Computed values

reaction N2H4* → 2 NH2* on Ru(0001) precovered with 1.3 chd per nm², 1.59 nm² cell, chd: 1,3-cyclohexadiene / rev-vdW-DF2 (remark: this method missed its lab check on clean surfaces' barriers; the search may have missed a lower arrangement of the layer; the clean surface's cell may differ in width) / transition-state energy relative to that on the clean surface, both referenced to the gas phase: 0.39 eV
reaction Ir(EtCp)(cod)* → Ir(cyclo[C(CHCH3)CHCHCHCH])(cod)* + H* on Ir(111) precovered with 5.6 CO per nm², 1.61 nm² cell, cod: 1,5-cyclooctadiene / RPBE//rev-vdW-DF2 (remark: the barrier may be too high, as the path starts above the reactants' lowest state; only an estimate, as no saddle converged) / transition-state energy relative to that on the clean surface, both referenced to the gas phase: 0.62 eV
fragmentation of adsorbed SiHCl₃ into adsorbed SiCl₃ and one hydrogen adatom on the Si-terminated (111) face of C54 TiSi₂ precovered with iodine at an areal density of 5.9 atoms/nm², slab cell with a surface area of 1.36 nm² / optB88-vdW//rev-vdW-DF2 (remark: the same calculation in rev-vdW-DF2 missed its lab check on clean surfaces' barriers; the layer has a lower arrangement that the search missed; the barrier may be too high, as the path starts above the reactants' lowest state; the surface itself rearranges; the layer rearranges into a higher form than its reference, and a lower one may exist; the clean surface's value is doubtful) / transition-state energy relative to that on the clean surface, both referenced to the gas phase: 1.52 eV
dissociation Ni(CH₂CHCH₂)₂* → Ni(CH₂CHCH₂)(CH₂CCH₂)* + H* on the Ni-terminated δ-Ni₂Si(100) surface (axis setting b < a < c) precovered with 22.9 Ni atoms per nm², slab cell with a surface area of 1.05 nm² / optB88-vdW//rev-vdW-DF2 (remark: the same calculation in rev-vdW-DF2 missed its lab check on clean surfaces' barriers; the program warned about an electronic state; the clean surface was searched harder than the layer; only an estimate, as no saddle converged; it binds differently on the clean surface) / transition-state energy relative to that on the clean surface, both referenced to the gas phase: -0.66 eV
ligand-release step Mo((CH₃)₃CN)2(N(CH₃)₂)2_ads → Mo((CH₃)₃CN)(N(CH₃)₂)2_ads + (CH₃)₃CN_ads on Zn-precovered Mo(110) (14.3 Zn per nm²), slab cell with a surface area of 1.75 nm² / optB88-vdW//rev-vdW-DF2 (remark: the same calculation in rev-vdW-DF2 missed its lab check on clean surfaces' barriers; it binds differently on the clean surface) / transition-state energy relative to that on the clean surface, both referenced to the gas phase: 4.90 eV
the reaction Rh(C2H4)2(acac)* → Rh(C2H4)(acac)* + C2H4* on Rh(111) precovered with 1.3 acac per nm², 1.57 nm² cell, acac: acetylacetonate / RPBE//rev-vdW-DF2 (remark: DFT didn't follow the whole path; the clean surface's value is doubtful; it binds differently on the clean surface) / transition-state energy relative to that on the clean surface, both referenced to the gas phase: 0.66 eV
reaction Sc(MeCp)3* → Sc(cyclo[C(CH2)CHCHCHCH])(MeCp)2* + H* on Al/Sc-terminated Al3Sc(111) precovered with 10.3 Sc per nm², slab cell with a surface area of 2.03 nm² / RPBE//rev-vdW-DF2 (remark: the surface itself rearranges; only an estimate, as no saddle converged; a reactant or product has no intact minimum; it binds differently on the clean surface) / transition-state energy relative to that on the clean surface, both referenced to the gas phase: -1.35 eV
the reaction TaI5* + Si* → TaI4* + SiI* on Si-terminated TaSi2(10-12) precovered with 11.8 Si per nm², 1.53 nm² cell / r2SCAN+rVV10//rev-vdW-DF2 (remark: the same calculation in rev-vdW-DF2 missed its lab check on clean surfaces' barriers; the barrier may be too high, as the path starts above the reactants' lowest state; the surface itself rearranges; the clean surface was searched harder than the layer) / transition-state energy relative to that on the clean surface, both referenced to the gas phase: 0.69 eV
SiHCl₃* → SiCl₃* + H* step on Si-terminated NbSi₂(10-12) at a CH₃O precoverage of 3.9 nm⁻², slab cell with a surface area of 1.53 nm² / r2SCAN+rVV10//rev-vdW-DF2 (remark: the same calculation in rev-vdW-DF2 missed its lab check on clean surfaces' barriers; the saddle is mainly another motion than the bond's breaking; the clean surface's value is doubtful) / transition-state energy relative to that on the clean surface, both referenced to the gas phase: 0.03 eV
elementary step SiH₂Cl₂* → SiH₂Cl* + Cl* on the Si termination of Mo₃Si(110) at 14.8 nm⁻² F precoverage, slab cell with a surface area of 1.35 nm² / r2SCAN+rVV10//rev-vdW-DF2 (remark: the same calculation in rev-vdW-DF2 missed its lab check on clean surfaces' barriers; the layer has a lower arrangement that the search missed; the surface itself rearranges; counts from the reactant's rearranged layer; the top may be too high, as its layer is in a higher form than the reactant's; may include a further rebuilding of the surface; it binds differently on the clean surface) / transition-state energy relative to that on the clean surface, both referenced to the gas phase: 3.23 eV
reaction Ru(acac)3* + H* → Ru(acac)2* + Hacac* on Al-terminated RuAl(100) precovered with 11.2 H per nm², 1.61 nm² cell, Hacac: acetylacetone (enol), acac: acetylacetonate / RPBE//rev-vdW-DF2 (remark: the barrier may be far too high, as the path may not begin at the reactant's lowest pose; a lower path, on which other bonds change too, may exist; the clean surface's value is doubtful; only an estimate, as no saddle converged; the clean surface's cell may differ in width; it binds differently on the clean surface) / transition-state energy relative to that on the clean surface, both referenced to the gas phase: 1.46 eV
reaction AlH3(N(CH3)3)* → AlH3* + N(CH3)3* on Al/Co-terminated CoAl(110) precovered with 14.3 Al per nm², slab cell with a surface area of 0.91 nm² / optB88-vdW//rev-vdW-DF2 (remark: the same calculation in rev-vdW-DF2 missed its lab check on clean surfaces' barriers; the clean surface was searched harder than the layer) / transition-state energy relative to that on the clean surface, both referenced to the gas phase: 1.49 eV